Calculated properties

compound & space group & case & theory & remark & result \\
\hline
Sr3LaCr2O8 & No. 38 & - & DFT-r2SCAN & - & max. atomic spin moment ms 2.680 Bohr magnetons \\
HfTaSi4 & No. 38 & - & DFT-PBE & - & V/N 16 Å^3/atom \\
ordered Mg0.5Zn0.5O & No. 156 & -1% equibiaxial strain in (0001) & DFT-PBE & without LO-TO splitting & maximum zone-center phonon frequency (no LO-TO splitting) 524 cm⁻¹ \\
carbon & - & sheet, +0.8% in-plane biaxial strain & SCAN & - & softest optical mode frequency at q = 0 (negative if unstable) 856.9 cm⁻¹ \\
Ca2TaO4 & No. 64 & - & rSCAN & - & density of states N(E) averaged over approximately EF ± 0.4 eV 0.353 states/eV per atom \\
YScAlN3 & No. 156 & uniaxially strained by +1.6% along [1-100] & PET-OMat-S+D3(BJ) (machine-learned potential) & - & V/N 11 Å^3/atom \\
ordered Sn0.5Ge0.5O2 & No. 65 & - & DFT-PBE & - & V/N 11 Å^3/atom \\
In3Li5O4 & C2/m & - & MACE-MPA-0 (machine-learned potential) & doubtful: it relaxed to a cell whose proportions differ from the given one's by over 8% & V/N 15 Å^3/atom \\